Calculated properties

crystal	symmetry	case	theory	result
barium indium phosphide BaIn$_2$P$_2$	P2$_1$/m	(0 0 1) slab, top layer Ba, then In	r2SCAN+rVV10	shift of the outer Ba atoms toward the vacuum, relative to the slab midplane -0.14 angstrom
Sb$_3$Se$_4$	R-3m	(01-12) slab, top layer Se, then Se and Sb	r2SCAN+rVV10	shift of the outer Se atoms toward the vacuum, relative to the slab midplane -0.02 angstrom
BaCa2Se3	P-3m1	(10-11) surface, ending in half a plane of Se over Ca, Se and Ba	r2SCAN+rVV10	shift of the outer Se atoms toward the vacuum, relative to the slab midplane -0.13 angstrom
tuite (TCP)	-	(01-12) slab, top layer O, then Ca, O and P	DFT (r2SCAN)	shift of the outer O atoms toward the vacuum, relative to the slab midplane 0.21 angstrom
MnSiF6	R-3	(0001) surface, ending in half a plane of Mn over 3 F	r2SCAN+U	shift of the outer Mn atoms toward the vacuum, relative to the slab midplane -1.80 angstrom
magnesium molybdenum oxide MgMo$_2$O$_5$	Cmcm	(0 0 1) slab, top layer O, then Mo	r2SCAN+U	shift of the outer O atoms toward the vacuum, relative to the slab midplane -0.32 angstrom
ullmannite-type IrSbSe	P2$_1$3	(2 1 0) slab, top layer Sb, then Ir	DFT (r2SCAN)	shift of the outer Sb atoms toward the vacuum, relative to the slab midplane 0.06 angstrom
Pr3NbO7	Cmcm	(101) surface, ending in half a plane of O over O and O	DFT (r2SCAN)	shift of the outer O atoms toward the vacuum, relative to the slab midplane -0.14 angstrom